Na2CN2 [C2/m] | r2SCAN | formation energy from the elements: -0.58 eV per atom
Cu2BeSiSe4 [I-42m] | r2SCAN | formation energy from the elements: -0.48 eV per atom
cesium bismuth fluoride Cs2BiF5 [P-1] | r2SCAN | formation energy from the elements: -2.81 eV per atom
Th-U-Ga-Al compound ThUGa3Al3 [P-6m2] | r2SCAN | formation energy from the elements: -0.41 eV per atom
hexagonal YAlO3 [P6_3/mmc] | r2SCAN | formation energy from the elements: -3.53 eV per atom; vs experiment: YAlO3 (perovskite, Pnma): formation enthalpy -1813.4 kJ/mol (298 K)
gadolinium copper silicide GdCuSi [P-6m2] | r2SCAN | formation energy from the elements: -0.67 eV per atom
calcium gold silicide CaAuSi [Imm2] | r2SCAN | formation energy from the elements: -0.74 eV per atom
thallium lanthanum iodide TlLaI4 [C2/m] | r2SCAN+rVV10 | formation energy from the elements: -1.35 eV per atom
potassium magnesium cadmium oxide K4MgCdO4 [C2] | r2SCAN | formation energy from the elements: -1.58 eV per atom
yttrium aluminum carbide Y2Al5C5 [P-6m2] | r2SCAN | formation energy from the elements: -0.34 eV per atom
calcium magnesium silicide Ca3Mg4Si4 [Cm] | r2SCAN | formation energy from the elements: -0.38 eV per atom
thorium tin sulfide ThSnS4 [I4_1/a] | r2SCAN+rVV10 | formation energy from the elements: -1.34 eV per atom
Cu2Ge5Se12 [I-4] | r2SCAN | formation energy from the elements: -0.26 eV per atom
thallium bismuth oxide TlBiO2 [P2_1/m] | r2SCAN+rVV10 | formation energy from the elements: -1.10 eV per atom
CsSb4O6Cl [P6/mmm] | vdW-DF3-opt2 | formation energy from the elements: -1.47 eV per atom
barium aluminum zirconium oxide Ba4Al2Zr2O11 [P6_3/mmc] | r2SCAN | formation energy from the elements: -3.39 eV per atom
Mg5SiAs2 [R-3m] | r2SCAN | formation energy from the elements: -0.54 eV per atom
NaHf3Pd5 [P4/nmm] | r2SCAN+rVV10 | formation energy from the elements: -0.67 eV per atom
platinum thallium phosphide Pt6Tl2P [I4/mmm] | r2SCAN | formation energy from the elements: -0.22 eV per atom
BaSrScAlPo5 [Cmc21] | r2SCAN | formation energy from the elements: -1.22 eV per atom
Ba2SbH [R-3m] | r2SCAN+rVV10 | formation energy from the elements: -0.92 eV per atom
actinium thorium nitride AcTh3N5 [R3m] | r2SCAN | formation energy from the elements: -1.64 eV per atom
Rh-Sn compound RhSn [Pnma] | PBEsol | formation energy from the elements: -0.48 eV per atom
Zr4Nb3C3N5 [Cm] | r2SCAN | formation energy from the elements: -1.33 eV per atom